Simulation summary

compound  symmetry  method  density ρ [g/cm^3]  E_coh per atom [eV/atom]
BeGeN2  Pmc21  r²SCAN  4.96  5.08